Calculated properties

crystal & symmetry & functional & result \\
\hline
SbSiSe3 & R-3 & r²SCAN+rVV10 & crystal density 4.86 g/cm^3; energy above the convex hull of competing phases 24 meV per atom; crystal binding energy relative to isolated atoms 3.52 eV atom⁻¹ \\
CaNiAs & P6$_3$/mmc & DFT-PBEsol & crystal density 5.10 g/cm^3; total DOS at the Fermi energy 0.87 per eV per atom \\